| Compound | Space group | Case | Theory | Remark | Result |
|---|---|---|---|---|---|
| monoclinic S₃SeSnV | P2₁/m, #11 | nanosheet, 2-layer slab | revPBE | - | DOS within ~0.2 eV of EF 0.482 states/eV per atom; spin polarization near the Fermi level 57.71 %; largest atomic spin magnetic moment 0.935 μ_B |
| FeN | - | thin film exposing the (110) face, ~9 Å thick, outermost Fe replaced by Mn | r²SCAN | - | DOS within ~0.2 eV of EF 0.470 states/eV per atom |
| cubic CNb | F4̄3m, #216 | (110) slab, film thickness 8.6 Å | PW91 | - | DOS within ~0.2 eV of EF 0.402 states/eV per atom |
| Ti2NCl | P-3m1 | - | GGA-PBEsol | - | DOS within ~0.2 eV of EF 0.706 states/eV per atom; Fermi-surface average of vF 1.974 10⁵ m/s; shear modulus (VRH average) 72.61 GPa; VRH Young's modulus 185.3 GPa; elastic constant C11 280.4 GPa; elastic constant C12 41.58 GPa |
| Ta2NbN3 | P-62c | (10-10) surface, 4.5 Å film | r²SCAN | - | DOS within ~0.2 eV of EF 0.708 states/eV per atom |
| rutile O₂V | - | (001) slab, film thickness 5.7 Å | DFT-LDA | - | DOS within ~0.2 eV of EF 0.524 states/eV per atom; spin polarization near the Fermi level 96.02 %; largest atomic spin magnetic moment 1.251 μ_B |
| orthorhombic SiTi | Cmmm, #65 | (010) slab, film thickness 12.4 Å | GGA-PBEsol | - | DOS within ~0.2 eV of EF 0.675 states/eV per atom |
| tetragonal Ga₃Ta₂ | P4/m, #83 | (100) slab, film thickness 9.6 Å | GGA-PBE | - | DOS within ~0.2 eV of EF 0.575 states/eV per atom |
| hexagonal CaCuP | P6₃/mmc, #194 | - | rev-vdW-DF2 | doubtful | DOS within ~0.2 eV of EF 0.081 states/eV per atom |
| tetragonal CoSn₂ | I4/mcm, #140 | (101) slab, film thickness 4.1 Å | GGA-PBEsol | - | DOS within ~0.2 eV of EF 1.016 states/eV per atom |
| monoclinic Cu₃Ni₂ | C2/m, #12 | (100) slab, film thickness 7.2 Å | DFT-LDA | - | DOS within ~0.2 eV of EF 1.247 states/eV per atom |
| FePt | - | thin film exposing the (110) face, ~8 Å thick, outermost Fe replaced by Co | DFT-LDA | - | DOS within ~0.2 eV of EF 1.241 states/eV per atom; spin polarization near the Fermi level -46.37 %; largest atomic spin magnetic moment 2.838 μ_B |